| Formula | Symmetry | Case | Functional | Result |
|---|---|---|---|---|
| Ba2MnO3 | C2/c, No. 15 | (11-1) surface plane | r²SCAN+U | specific surface energy 0.75 J/m^2 |
| La2Y3TaWO12 | C2, No. 5 | - | r2SCAN meta-GGA | G-modulus 69 GPa; modulus of elasticity in tension 180 GPa |